Relaxed structures from a DFT study of interstitial H in Al2SbAs (P-4m2)

They can include metastable forms and reference structures, such as a clean host or a free molecule. Learned potentials proposed many of the starting structures, and made any amorphous part.

A periodic cell (Al24As12HSb12, charge +1), relaxed in r2SCAN+rVV10 with forces of up to 0.55 eV/Å left:
49
Lattice="-4.1789 -8.3578 -5.9181 4.1789 -8.3578 5.9181 -8.3578 4.1789 5.9181" pbc="T T T"
As -6.289 -6.265 -2.954
H -2.197 -7.076 -2.1
Al -2.106 -12.596 -1.618
Al -6.281 -8.373 -1.635
Al -6.274 -4.176 -1.599
Al -2.091 -4.036 -1.569
Al -2.085 -8.841 -1.321
Sb -4.239 -8.379 0.033
Sb -8.363 -4.189 0.003
Sb -4.186 -4.187 -0.005
Sb -0.006 -0.003 0.003
Al -0.1 -14.598 1.526
Al -4.198 -10.48 1.625
Al 0.004 -10.451 1.615
Al -8.312 -6.283 1.577
Al -4.146 -6.263 1.598
Al -0.021 -6.252 1.599
Al -8.27 -2.088 1.554
Al -4.176 -2.098 1.587
Al -0.034 -2.096 1.577
As -10.462 -1.794 2.771
As -10.444 -6.372 2.891
As -6.284 -10.463 2.973
As -2.091 -10.446 2.962
As -6.242 -6.284 2.95
As -2.083 -6.273 2.971
As -6.246 -2.093 2.974
As -2.092 -2.106 2.953
Al -6.277 -12.544 4.327
Al -6.261 -8.37 4.313
Al -2.082 -8.362 4.322
Al 2.077 -8.332 4.327
Al -6.233 -4.198 4.296
Al -2.082 -4.182 4.324
Al -6.26 0.006 4.317
Sb -0.004 -8.362 5.929
Sb -8.369 -8.323 5.884
Sb -4.175 -8.344 5.913
Sb -8.291 -4.177 5.937
Sb -4.165 -4.179 5.915
Sb 0.004 -4.187 5.921
Sb -8.35 -0.004 5.906
Sb -4.168 -0.007 5.906
Al -4.17 -6.258 7.511
Al -0.019 -6.272 7.513
Al -4.177 -2.092 7.501
As -2.094 -6.268 8.884
As -6.259 -6.205 8.868
As -6.273 -2.109 8.852

A periodic cell (Al24As12HSb12, charge -1), relaxed in r2SCAN+rVV10:
49
Lattice="-4.1789 -8.3578 -5.9181 4.1789 -8.3578 5.9181 -8.3578 4.1789 5.9181" pbc="T T T"
Al -4.124 -6.411 -4.226
H -3.896 -8.352 -2.934
As -6.249 -6.264 -2.923
Al -2.477 -8.359 -1.876
Al -2.05 -12.597 -1.584
Al -6.184 -8.356 -1.577
Al -6.238 -4.178 -1.565
Al -2.05 -4.125 -1.575
Sb -0.2 -8.356 -0.121
Sb -4.151 -12.527 0.022
Sb -8.322 -8.367 -0.013
Sb -8.338 -4.181 0.032
Sb -4.146 -4.182 0.033
Sb 0.003 -12.623 0.064
Sb -4.183 -8.341 0.126
Sb 0.006 -4.103 0.06
Al -0.009 -10.421 1.514
Al -0.006 -6.296 1.517
Al -4.148 -10.454 1.647
Al -8.301 -6.301 1.602
Al -8.303 -2.072 1.608
Al -4.15 -2.087 1.629
Al -4.15 -6.247 1.671
Al 0.059 -1.97 1.69
As -6.249 -10.456 2.982
As -2.047 -10.452 2.988
As -10.364 -6.37 2.96
As -6.247 -6.268 3.015
As -2.039 -6.256 2.989
As -6.237 -2.087 2.995
As -2.063 -2.086 2.995
As -10.368 -1.994 2.963
Al -6.241 -12.549 4.323
Al -2.053 -8.352 4.333
Al 2.099 -8.364 4.28
Al -2.072 -4.173 4.349
Al -6.281 -8.371 4.363
Al -6.342 -4.175 4.382
Al -6.275 0.006 4.363
Sb -4.149 -8.356 5.917
Sb 0.04 -8.362 5.935
Sb -4.19 -4.182 5.923
Al -4.163 -6.267 7.519
Al 0.032 -6.268 7.528
Al -4.159 -2.089 7.514
As -6.278 -6.257 8.842
As -6.272 -2.111 8.841
As -2.064 -6.279 8.881
Sb -4.171 -4.195 11.78

A periodic cell (Al24As12HSb12, atomic moments summing to 0.5 μB), relaxed in r2SCAN+rVV10 with forces of up to 0.15 eV/Å left:
49
Lattice="-4.1789 -8.3578 -5.9181 4.1789 -8.3578 5.9181 -8.3578 4.1789 5.9181" pbc="T T T"
Al -4.146 -6.764 -4.002
H -4.131 -8.362 -3.213
As -6.318 -6.274 -2.923
Al -2.036 -12.572 -1.56
Al -2.055 -8.35 -1.552
Al -6.255 -4.176 -1.589
Al -6.277 -8.345 -1.549
Al -2.052 -4.15 -1.539
Sb -4.156 -12.525 -0.008
Sb -8.368 -8.351 0.035
Sb 0.034 -8.362 0.048
Sb -4.159 -8.335 0.024
Sb -8.344 -4.184 0.014
Sb -4.176 -4.181 0.021
Sb 0.018 -12.777 0.086
Sb 0.011 -3.95 0.096
Al 0.006 -10.547 1.581
Al -4.147 -10.433 1.579
Al -8.328 -6.269 1.617
Al -4.174 -6.266 1.627
Al 0.004 -6.179 1.583
Al -8.324 -2.083 1.595
Al -4.193 -2.08 1.604
Al 0.029 -1.652 1.874
As -6.234 -10.438 2.927
As -2.07 -10.456 2.959
As -10.356 -6.271 3.035
As -6.259 -6.28 3
As -2.07 -6.251 2.963
As -10.344 -2.081 3.029
As -6.267 -2.073 2.992
As -2.14 -2.06 3.001
Al -6.169 -12.543 4.226
Al 2.021 -8.373 4.211
Al -2.069 -8.354 4.302
Al -6.259 -4.176 4.336
Al -2.07 -4.168 4.324
Al -6.285 -8.388 4.352
Al -6.286 0.028 4.362
Sb -4.158 -8.368 5.899
Sb 0.018 -8.37 5.901
Sb -4.157 -4.181 5.92
Al -4.164 -6.281 7.492
Al 0.014 -6.275 7.476
Al -4.166 -2.094 7.509
As -6.262 -6.309 8.843
As -2.062 -6.291 8.838
As -6.267 -2.075 8.848
Sb -4.167 -4.181 11.584

A periodic cell (Al24As12HSb12, charge +1), relaxed in r2SCAN+rVV10 with forces of up to 0.27 eV/Å left:
49
Lattice="-4.1789 -8.3578 -5.9181 4.1789 -8.3578 5.9181 -8.3578 4.1789 5.9181" pbc="T T T"
As -6.296 -6.256 -2.97
As -2.128 -6.236 -2.977
As -2.418 -10.432 -2.8
Al -2.109 -12.612 -1.571
Al -6.28 -8.352 -1.63
Al -2.125 -8.259 -1.563
Al -6.251 -4.153 -1.637
Al -2.11 -4.156 -1.606
Sb -4.218 -8.346 0.01
Sb -4.193 -4.167 -0.003
Sb -0.021 -4.173 -0.006
Sb -8.353 -4.105 -0.038
Al -7.89 -6.258 1.314
Al -0.037 -14.609 1.58
Al -4.178 -10.441 1.593
Al -0.008 -10.433 1.577
Al -4.123 -6.25 1.59
Al 0.003 -6.263 1.578
Al -8.383 -2.056 1.616
Al -4.25 -2.071 1.575
Al -0.196 -2.078 1.55
H -9.701 -6.208 2.011
As -2.085 -10.427 2.939
As 2.073 -10.439 2.949
As -6.258 -10.458 2.967
As -6.171 -6.256 3.015
As -2.062 -6.264 2.959
As -6.304 -2.06 2.968
As -2.197 -2.091 2.966
Al -6.294 -12.558 4.311
Al -6.265 -8.385 4.33
Al -2.092 -8.351 4.313
Al 2.079 -8.359 4.309
Al -2.113 -4.18 4.316
Al -6.274 -4.129 4.33
Al -6.304 0.041 4.307
Sb -4.178 -8.35 5.917
Sb -8.364 -8.343 5.903
Sb -0.007 -8.347 5.905
Sb 4.162 -8.341 5.916
Sb -8.369 -4.17 5.899
Sb -4.189 -4.169 5.923
Sb -0.027 -4.165 5.918
Sb -4.195 -0.047 5.889
Al -4.207 -6.261 7.503
Al -0.021 -6.264 7.497
Al -4.162 -2.101 7.532
As -2.107 -6.259 8.857
As -6.268 -2.103 8.856

A periodic cell (Al24As12HSb12, charge +1), relaxed in r2SCAN+rVV10 with forces of up to 0.51 eV/Å left:
49
Lattice="-4.1789 -8.3578 -5.9181 4.1789 -8.3578 5.9181 -8.3578 4.1789 5.9181" pbc="T T T"
As -2.111 -10.437 -2.986
As -2.108 -6.258 -2.982
As -6.228 -6.247 -2.9
Al -2.11 -12.521 -1.631
Al -6.26 -8.358 -1.571
Al -2.112 -8.351 -1.631
Al -2.114 -4.173 -1.624
Al -6.284 -4.166 -1.55
Sb -4.166 -12.547 0.006
Sb -0.027 -12.542 -0.035
Sb -4.166 -8.36 0.01
Sb -8.415 -4.169 -0.018
Sb -4.177 -4.164 0.01
Sb -0.026 -4.161 -0.034
Al -0.004 -10.443 1.534
Al -0.009 -6.26 1.532
Al -0.017 -14.609 1.577
Al -4.191 -10.452 1.588
Al -8.38 -6.256 1.571
Al -4.189 -6.264 1.582
Al -8.38 -2.092 1.574
Al -0.02 -2.091 1.574
Al -4.153 -2.158 1.686
As -2.068 -10.471 2.947
As -6.291 -10.448 2.934
As -6.285 -6.254 2.927
As -2.074 -6.242 2.936
As -6.29 -2.073 2.942
As -2.057 -2.104 3.005
Al -2.309 -8.356 4.144
Al 2.082 -8.343 4.175
Al -6.332 -12.525 4.304
Al -6.325 -8.347 4.263
Al -6.289 -4.172 4.289
Al -6.285 0.009 4.308
Al -2.086 -4.187 4.356
H -1.444 -8.292 5.666
Sb -4.261 -8.356 5.901
Sb 4.09 -8.348 5.903
Sb -8.378 -4.174 5.878
Sb -4.204 -4.165 5.893
Sb -4.195 0.019 5.896
Sb 0.245 -8.344 6.106
Al -4.183 -6.249 7.474
Al -4.187 -2.071 7.471
Al 0.041 -6.182 7.619
As -6.286 -6.28 8.824
As -6.29 -2.059 8.819
As -2.111 -6.264 8.866

A periodic cell (Al24As12HSb12, atomic moments summing to 0.5 μB), relaxed in r2SCAN+rVV10 with forces of up to 0.11 eV/Å left:
49
Lattice="-4.1789 -8.3578 -5.9181 4.1789 -8.3578 5.9181 -8.3578 4.1789 5.9181" pbc="T T T"
As -6.24 -6.285 -3.013
Al -2.083 -12.538 -1.677
Al -2.096 -8.356 -1.66
Al -6.273 -4.189 -1.666
Al -6.328 -8.377 -1.641
Al -2.102 -4.182 -1.623
Sb -4.205 -8.371 -0.078
Sb -8.368 -4.179 -0.068
Sb -4.204 -4.192 -0.054
Sb -0.04 -4.172 0.001
Al 0.02 -14.638 1.54
Al -4.18 -10.459 1.507
Al -0.001 -10.459 1.518
Al -8.393 -6.342 1.485
Al -4.19 -6.287 1.516
Al 0.004 -6.282 1.541
Al -4.174 -2.112 1.536
Al -8.341 -2.069 1.572
Al -0.014 -2.095 1.572
As -6.289 -10.439 2.846
As -6.3 -6.287 2.845
As -2.091 -10.474 2.871
As 2.041 -10.454 2.941
As -10.442 -6.267 2.898
As -2.096 -6.286 2.88
As -6.251 -2.15 2.891
As -10.435 -2.08 2.908
As -2.109 -2.115 2.927
H -8.09 0.203 2.887
Al -6.563 0.048 4.042
Al -6.33 -8.359 4.191
Al -2.054 -8.377 4.21
Al -6.278 -12.466 4.27
Al 2.078 -8.364 4.28
Al -6.269 -4.235 4.264
Al -2.123 -4.223 4.277
Sb -4.195 -8.419 5.716
Sb -4.351 -0.075 5.728
Sb 0.008 -4.183 5.823
Sb -8.362 -8.376 5.856
Sb -0.012 -8.366 5.876
Sb -4.197 -4.401 5.914
Sb -8.366 -4.183 5.854
Al 0.071 -6.247 7.428
Al -4.211 -2.159 7.414
Al -4.114 -6.715 7.795
As -1.948 -6.143 8.825
As -6.27 -2.109 8.824
Sb -4.185 -4.195 11.789

A periodic cell (Al24As12HSb12, charge -1), relaxed in r2SCAN+rVV10 with forces of up to 0.11 eV/Å left:
49
Lattice="-4.1789 -8.3578 -5.9181 4.1789 -8.3578 5.9181 -8.3578 4.1789 5.9181" pbc="T T T"
As -6.139 -6.095 -2.983
As -2.099 -10.416 -2.923
Al -6.627 -8.256 -1.876
Al -2.146 -12.518 -1.559
Al -2.174 -8.318 -1.567
Al -6.25 -4.063 -1.615
Al -2.092 -4.139 -1.602
Sb -4.382 -8.356 -0.137
Sb -0.022 -8.312 -0.026
Sb -4.182 -4.15 -0.009
Sb -8.34 -4.142 0
Sb -8.391 -8.298 0.08
Al -4.202 -10.439 1.477
Al -4.197 -6.3 1.503
Al 0.078 -14.552 1.567
Al 0.004 -10.404 1.565
Al -8.36 -6.212 1.639
Al 0 -6.229 1.578
Al -4.144 -2.056 1.584
Al 0.016 -2.06 1.593
Al -8.321 -2.047 1.592
As -2.112 -10.38 2.888
As -2.11 -6.233 2.909
As -2.065 -2.108 2.941
H -3.89 0.282 2.936
As -6.244 -10.411 2.951
As -6.241 -6.208 2.951
As -10.403 -2.054 2.96
As -6.234 -2.035 2.955
Al -6.26 -12.489 4.323
Al -6.247 -8.306 4.29
Al -2.093 -8.314 4.254
Al 2.103 -8.332 4.297
Al -2.05 -4.172 4.327
Al -6.263 -4.122 4.314
Al -6.237 0.052 4.327
Sb -0.005 -8.385 5.833
Sb -8.351 -12.492 5.924
Sb -8.339 -8.307 5.873
Sb -4.157 -8.322 5.899
Sb -4.17 -4.126 5.911
Sb -8.353 0.04 5.904
Sb -0.02 -4.327 6.007
Al -4.17 -6.228 7.492
Al -4.169 -2.052 7.532
Al 0.064 -6.545 7.714
As -6.258 -6.239 8.85
As -2.116 -6.222 8.898
As -6.267 -2.056 8.876

A periodic cell (Al24As12HSb12, charge -1), relaxed in r2SCAN+rVV10 with forces of up to 0.10 eV/Å left:
49
Lattice="-4.1789 -8.3578 -5.9181 4.1789 -8.3578 5.9181 -8.3578 4.1789 5.9181" pbc="T T T"
Sb -4.131 -8.37 -5.688
As -6.263 -6.277 -2.923
Al -2.045 -12.557 -1.556
Al -6.253 -8.381 -1.591
Al -2.05 -8.376 -1.572
Al -6.325 -4.195 -1.55
Al -2.067 -4.202 -1.554
Sb -8.536 -4.198 -0.128
Sb -4.158 -12.561 0.021
Sb -4.154 -8.383 0.007
Sb -4.187 -4.201 0.009
Al -8.367 -6.248 1.523
Al -8.363 -2.15 1.524
Al -4.144 -2.061 1.539
Al -4.153 -10.468 1.615
Al 0.023 -10.477 1.612
Al -4.163 -6.287 1.603
Al 0.026 -6.282 1.609
Al 0.035 -14.604 1.703
Al 0.035 -2.142 1.69
As -6.26 -10.421 2.932
As -6.279 -6.281 2.927
As -6.256 -2.121 2.9
As -2.062 -10.472 2.976
As -10.392 -6.298 3.007
As -2.067 -6.298 2.966
As -10.387 -2.099 3.007
As -2.086 -2.129 2.985
Al -6.642 -12.575 4.121
Al 2.537 -8.386 4.143
Al -6.237 -8.36 4.307
Al -6.244 -4.196 4.28
Al -2.079 -4.214 4.337
Al -6.261 -0.052 4.288
Al -1.997 -8.385 4.356
Sb 0.221 -8.383 5.787
Sb -8.305 -8.395 5.945
Sb -4.138 -8.38 5.893
Sb -8.307 -4.2 5.936
Sb -4.179 -4.211 5.906
Sb -8.323 -0.003 5.943
Sb -4.178 -0.025 5.896
Al 0.045 -6.356 7.466
Al -4.161 -6.297 7.509
Al -4.167 -2.115 7.501
As -2.055 -6.363 8.822
As -6.237 -6.348 8.871
As -6.237 -2.059 8.874
H -4.15 -4.222 9.173

A periodic cell (Al24As12HSb12, charge +1), relaxed in r2SCAN+rVV10 with forces of up to 0.41 eV/Å left:
49
Lattice="-4.1789 -8.3578 -5.9181 4.1789 -8.3578 5.9181 -8.3578 4.1789 5.9181" pbc="T T T"
As -6.219 -6.24 -3.021
Al -6.462 -8.357 -1.824
Al -2.063 -8.347 -1.783
Al -2.08 -12.534 -1.665
Al -2.077 -4.166 -1.67
Al -6.234 -4.185 -1.603
H -5.596 -8.376 -0.304
Sb -0.052 -8.348 -0.053
Sb -8.351 -4.165 -0.064
Sb -4.149 -12.517 -0.039
Sb -4.136 -4.188 -0.037
Sb -3.899 -8.349 0.149
Al 0.026 -14.616 1.492
Al 0.016 -10.448 1.536
Al -8.332 -6.249 1.514
Al 0.012 -6.248 1.536
Al -8.332 -2.073 1.516
Al -4.159 -2.089 1.537
Al 0.029 -2.081 1.491
Al -4.112 -10.518 1.648
Al -4.118 -6.182 1.653
As -6.254 -10.43 2.899
As -10.433 -6.283 2.865
As -6.262 -6.264 2.908
As -10.435 -2.06 2.862
As -6.254 -2.09 2.892
As -2.042 -2.113 2.894
As -2.021 -10.46 2.968
As -2.025 -6.244 2.971
Al -6.253 -12.528 4.246
Al 2.102 -8.35 4.248
Al -6.293 0.009 4.224
Al -2.055 -8.353 4.303
Al -6.254 -8.35 4.267
Al -6.296 -4.166 4.264
Al -2.079 -4.162 4.321
Sb -8.352 -8.339 5.846
Sb -8.353 0 5.845
Sb 0.043 -8.351 5.88
Sb -4.166 -8.341 5.858
Sb -4.202 -4.171 5.861
Sb -4.228 0.004 5.859
Al -4.167 -6.258 7.451
Al 0.02 -6.258 7.455
Al -4.167 -2.092 7.451
As -6.255 -6.259 8.812
As -2.071 -6.254 8.806
As -6.256 -2.081 8.811
Sb -4.163 -4.17 11.754

A periodic cell (Al24As12HSb12, charge +1), relaxed in r2SCAN+rVV10 with forces of up to 0.12 eV/Å left:
49
Lattice="-4.1789 -8.3578 -5.9181 4.1789 -8.3578 5.9181 -8.3578 4.1789 5.9181" pbc="T T T"
Sb -4.186 -8.356 -5.895
As -2.106 -10.5 -2.98
As -2.103 -6.277 -2.964
As -6.286 -6.298 -2.947
Al -2.178 -8.389 -1.679
Al -2.108 -12.544 -1.558
Al -6.284 -8.392 -1.6
Al -6.293 -4.224 -1.577
Al -2.125 -4.213 -1.577
Sb -0.003 -12.524 0.015
Sb -4.187 -8.411 -0.009
Sb -8.383 -4.213 0.007
Sb -4.202 -4.204 0.014
Sb -0.02 -4.163 -0.005
H 0.233 -7.05 0.399
Al -0.028 -14.625 1.606
Al -4.202 -10.485 1.601
Al -8.37 -6.309 1.575
Al -4.177 -6.318 1.551
Al -8.374 -2.128 1.59
Al -4.196 -2.122 1.61
Al -0.034 -2.087 1.603
Al -0.01 -10.518 1.725
Al -0.006 -6.044 1.81
As -6.255 -6.359 2.907
As -6.288 -10.496 2.968
As -2.128 -10.483 2.996
As 2.1 -10.47 3.005
As -2.128 -6.323 2.99
As 2.11 -6.297 3.015
As -6.293 -2.136 2.965
As -2.111 -2.129 2.974
Al -6.182 -4.272 4.217
Al -6.29 -12.581 4.329
Al -6.275 -8.408 4.318
Al -2.112 -4.204 4.346
Al -6.274 -0.049 4.328
Al -2.104 -8.409 4.362
Al 2.07 -8.392 4.374
Sb -8.35 -4.518 5.713
Sb -4.204 -8.393 5.93
Sb -4.205 -4.22 5.941
Sb -0.022 -4.219 5.939
Sb -4.19 -0.04 5.916
Sb -0.02 -8.387 5.951
Al -4.19 -6.313 7.525
Al -0.023 -6.301 7.537
Al -4.186 -2.115 7.51
As -2.112 -6.314 8.896

A periodic cell (Al24As12HSb12, atomic moments summing to 0.5 μB), relaxed in r2SCAN+rVV10 with forces of up to 0.11 eV/Å left:
49
Lattice="-4.1789 -8.3578 -5.9181 4.1789 -8.3578 5.9181 -8.3578 4.1789 5.9181" pbc="T T T"
As -6.295 -6.268 -3.017
As -2.146 -6.27 -2.979
As -2.216 -10.465 -2.941
Al -6.246 -4.18 -1.68
Al -2.14 -12.54 -1.594
Al -2.072 -8.365 -1.634
Al -6.318 -8.313 -1.588
Al -2.118 -4.181 -1.622
Sb -8.398 -4.168 -0.192
Sb -0.032 -12.516 -0.025
Sb -4.191 -8.341 -0.039
Sb -0.039 -8.334 0.034
Sb -8.397 -8.116 0.047
Sb -4.207 -4.168 -0.017
Sb -0.044 -4.177 -0.013
Al -0.031 -14.62 1.547
Al -4.207 -10.423 1.552
Al -0.027 -10.434 1.58
Al -4.172 -6.273 1.56
Al -0.031 -6.246 1.606
Al -4.213 -2.075 1.574
Al -0.079 -2.078 1.572
Al -8.389 -2.213 1.654
Al -8.381 -5.762 1.967
As -6.305 -10.436 2.906
As -2.118 -10.432 2.925
As 2.058 -10.446 2.943
H -8.319 -4.31 2.86
As -6.196 -6.318 2.975
As -2.118 -6.253 2.964
As 2.062 -6.251 2.953
As -6.278 -2.061 2.952
As -2.149 -2.057 2.96
Al -6.36 -12.545 4.219
Al -6.418 -4.187 4.235
Al -6.288 -8.392 4.316
Al -2.127 -8.353 4.305
Al 2.059 -8.351 4.292
Al -2.151 -4.154 4.311
Al -6.295 0.04 4.327
Sb -4.209 -8.415 5.92
Sb -0.028 -8.355 5.887
Sb 4.147 -8.357 5.885
Sb -0.054 -4.169 5.903
Sb -4.279 -4.103 5.862
Al -0.04 -6.263 7.474
Al -4.237 -6.242 7.465
Al -4.226 -1.982 7.487
As -2.144 -6.275 8.811

A periodic cell (Al24As12HSb12, atomic moments summing to 0.5 μB), relaxed in r2SCAN+rVV10 with forces of up to 0.21 eV/Å left:
49
Lattice="-4.1789 -8.3578 -5.9181 4.1789 -8.3578 5.9181 -8.3578 4.1789 5.9181" pbc="T T T"
As -2.135 -10.403 -2.979
As -6.305 -6.241 -2.967
As -2.246 -6.1 -2.935
Al -1.884 -8.252 -1.746
Al -2.111 -12.465 -1.601
Al -6.226 -8.318 -1.572
Al -6.243 -4.138 -1.645
Al -2.139 -4.072 -1.556
Sb -4.061 -8.315 -0.075
Sb -8.377 -4.17 -0.127
Sb -0.021 -16.661 -0.004
Sb -4.19 -12.5 0.008
Sb -0.029 -12.454 -0.016
Sb -8.341 -8.301 0.012
Sb -4.219 -4.133 0.038
Sb -0.032 -4.142 0.014
Sb 0.024 -8.288 0.065
Al -0.077 -14.55 1.558
Al -4.193 -10.375 1.551
Al -0.021 -10.389 1.607
Al -4.192 -6.271 1.575
Al -0.032 -6.213 1.64
Al -4.19 -2.041 1.615
Al -0.04 -2.041 1.587
Al -8.375 -6.17 1.657
Al -8.43 -2.519 1.989
As -6.281 -10.403 2.929
As -2.113 -10.407 2.943
H -8.602 -3.931 2.932
As 2.058 -10.375 2.981
As -6.259 -6.239 2.977
As -2.13 -6.246 2.99
As 2.072 -6.199 2.972
As -2.107 -2.05 2.977
As -6.225 -2.046 3.025
Al -6.331 -12.495 4.267
Al -2.128 -8.35 4.348
Al -6.273 -8.344 4.342
Al 2.066 -8.282 4.324
Al -2.097 -4.149 4.328
Al -6.281 -4.15 4.352
Al -6.277 0.046 4.366
Sb -0.021 -8.324 5.923
Sb -4.176 -4.215 5.939
Sb -4.202 -8.524 5.989
Al -0.033 -6.234 7.511
Al -4.204 -2.063 7.522
Al -4.212 -6.339 7.552
As -2.115 -6.257 8.882

A periodic cell (Al24As12HSb12, charge -1), relaxed in r2SCAN+rVV10 with forces of up to 0.12 eV/Å left:
49
Lattice="-4.1789 -8.3578 -5.9181 4.1789 -8.3578 5.9181 -8.3578 4.1789 5.9181" pbc="T T T"
As -6.202 -6.289 -2.921
Al -2.024 -12.501 -1.567
Al -6.206 -8.387 -1.582
Al -2.048 -8.393 -1.621
Al -6.222 -4.2 -1.561
Al -2.004 -4.251 -1.541
Sb -4.12 -12.577 0.041
Sb -8.296 -8.389 0.005
Sb -4.111 -8.401 0.024
Sb -8.337 -4.217 0.02
Sb -4.128 -4.202 0.036
Sb 0.03 -4.413 0.137
Al 0.023 -2.166 1.52
Al 0.023 -14.736 1.551
Al -4.099 -10.483 1.635
Al 0.078 -10.492 1.627
Al -8.31 -6.307 1.614
Al -4.124 -6.306 1.614
Al -8.315 -2.133 1.626
Al -4.126 -2.131 1.66
Al 0.109 -6.634 1.842
As -10.427 -6.283 2.934
As -6.179 -10.493 3.004
As -2.01 -10.47 2.998
H 0.327 -8.145 2.994
As -6.212 -6.32 2.973
As -2.072 -6.301 3.021
As -10.426 -2.131 2.955
As -6.223 -2.136 3.004
As -2.021 -2.132 2.994
Al 1.787 -8.333 4.093
Al -6.205 -4.235 4.339
Al -6.306 -12.578 4.394
Al -6.223 -8.399 4.36
Al -2.013 -8.383 4.37
Al -2.039 -4.21 4.364
Al -6.279 -0.063 4.406
Sb 4.028 -8.437 5.83
Sb -8.316 -4.287 5.872
Sb -8.312 -8.41 5.956
Sb -4.132 -8.402 5.954
Sb 0.016 -8.378 6.042
Sb -4.127 -4.216 5.971
Al -4.057 -2.098 7.532
Al -4.121 -6.321 7.558
Al 0.038 -6.289 7.599
As -6.202 -6.366 8.906
As -6.095 -1.995 8.897
As -2.055 -6.318 8.958

A periodic cell (Al24As12HSb12, charge -1), relaxed in r2SCAN+rVV10 with forces of up to 0.11 eV/Å left:
49
Lattice="-4.1789 -8.3578 -5.9181 4.1789 -8.3578 5.9181 -8.3578 4.1789 5.9181" pbc="T T T"
As -6.255 -6.279 -3.017
Al -6.267 -8.366 -1.656
Al -6.257 -4.185 -1.664
Al -2.113 -4.201 -1.738
Al -2.082 -12.544 -1.644
Al -2.03 -8.347 -1.582
Sb -8.345 -4.197 -0.063
Sb -4.156 -4.202 -0.075
Sb -4.163 -12.523 -0.031
Sb -4.183 -8.371 -0.045
Sb 0.006 -8.19 0.087
Sb 0.007 -0.2 0.081
Al 0.004 -14.703 1.496
Al 0.006 -10.396 1.506
Al -8.34 -6.275 1.549
Al -4.203 -6.273 1.549
Al -8.359 -2.111 1.538
Al -4.183 -2.106 1.508
Al -4.181 -10.452 1.574
Al 0.023 -5.901 1.739
Al 0.024 -2.496 1.747
H 0.027 -4.185 2.622
As -6.266 -10.472 2.947
As -2.074 -10.447 2.909
As -6.274 -6.263 2.94
As -2.14 -6.262 2.93
As -10.458 -2.133 2.884
As -6.253 -2.129 2.88
As -2.14 -2.096 2.919
As -10.37 -6.263 2.965
Al -6.221 -0.019 4.194
Al -6.317 -12.567 4.327
Al -6.28 -8.367 4.288
Al -2.082 -8.358 4.264
Al 2.163 -8.393 4.317
Al -6.311 -4.173 4.335
Al -2.066 -4.176 4.267
Sb -8.351 -0.019 5.668
Sb -8.353 -8.367 5.9
Sb -4.169 -8.372 5.87
Sb 0.015 -8.351 5.855
Sb -4.167 -4.185 5.875
Sb -4.178 -0.011 5.869
Al -4.173 -6.274 7.458
Al 0.016 -6.26 7.453
Al -4.158 -2.105 7.472
As -6.271 -6.264 8.806
As -2.068 -6.262 8.81
As -6.191 -2.116 8.882

A periodic cell (Al24As12HSb12, charge -1), relaxed in r2SCAN+rVV10 with forces of up to 0.12 eV/Å left:
49
Lattice="-4.1789 -8.3578 -5.9181 4.1789 -8.3578 5.9181 -8.3578 4.1789 5.9181" pbc="T T T"
Al -4.148 -6.684 -4.11
H -4.13 -8.35 -3.246
As -6.311 -6.266 -2.938
Al -2.068 -8.353 -1.586
Al -6.249 -8.345 -1.586
Al -6.259 -4.175 -1.597
Al -2.007 -12.565 -1.543
Al -2.024 -4.157 -1.53
Sb -4.156 -12.524 -0.006
Sb -8.346 -8.352 0.016
Sb 0.017 -8.362 0.042
Sb -4.155 -8.335 0.021
Sb -8.346 -4.182 0.011
Sb -4.174 -4.182 0.015
Sb 0.015 -12.735 0.138
Sb 0.008 -4.004 0.14
Al 0.011 -10.522 1.551
Al -4.156 -10.429 1.588
Al -8.331 -6.274 1.616
Al -4.172 -6.266 1.629
Al 0.013 -6.209 1.56
Al -8.332 -2.085 1.605
Al -4.19 -2.081 1.605
Al 0.033 -1.716 1.792
As -6.238 -10.433 2.947
As -2.069 -10.447 2.956
As -10.364 -6.284 3.025
As -6.257 -6.281 3.004
As -2.066 -6.257 2.965
As -10.362 -2.073 3.019
As -6.264 -2.074 2.993
As -2.128 -2.072 2.988
Al 2.073 -8.372 4.237
Al -6.211 -12.544 4.254
Al -2.072 -8.355 4.308
Al -6.269 -4.176 4.345
Al -2.073 -4.169 4.322
Al -6.313 -8.379 4.382
Al -6.307 0.017 4.389
Sb -4.16 -8.366 5.907
Sb 0.026 -8.369 5.897
Sb -4.158 -4.18 5.929
Al -4.17 -6.281 7.51
Al 0.006 -6.277 7.485
Al -4.167 -2.084 7.518
As -6.271 -6.302 8.855
As -2.066 -6.295 8.855
As -6.266 -2.078 8.862
Sb -4.162 -4.194 11.639
